Crystal  Symmetry  Method  Result
PrAsTe  No. 62  r²SCAN+rVV10  avg. Bader charge (Pr) 1.68 e; avg. Bader charge (As) -0.61 e; avg. Bader charge (Te) -1.07 e
LaO(O2)  Cmcm  r²SCAN  avg. Bader charge (La) 2.16 e; avg. Bader charge (O) -0.72 e
HfNiRhZn  No. 119  r²SCAN  avg. Bader charge (Hf) 1.64 e; avg. Bader charge (Ni) -0.56 e; avg. Bader charge (Rh) -1.15 e; avg. Bader charge (Zn) 0.07 e
Rb2CeAcS4  No. 10  r²SCAN+rVV10  avg. Bader charge (Rb) 0.80 e; avg. Bader charge (Ce) 1.90 e; avg. Bader charge (Ac) 2.06 e; avg. Bader charge (S) -1.39 e
GaNb(PO4)2(SO4)  No. 9  r²SCAN  avg. Bader charge (Ga) 2.20 e; avg. Bader charge (Nb) 3.00 e; avg. Bader charge (P) 3.92 e; avg. Bader charge (S) 4.17 e; avg. Bader charge (O) -1.43 e
LaMo6Te8  No. 148  r²SCAN+rVV10  avg. Bader charge (La) 1.71 e; avg. Bader charge (Mo) 0.57 e; avg. Bader charge (Te) -0.64 e
monoclinic GeAs  No. 12  r²SCAN+rVV10  avg. Bader charge (Ge) 0.31 e; avg. Bader charge (As) -0.31 e
SrAu2Ga2  No. 129  r²SCAN  avg. Bader charge (Sr) 1.45 e; avg. Bader charge (Au) -1.06 e; avg. Bader charge (Ga) 0.34 e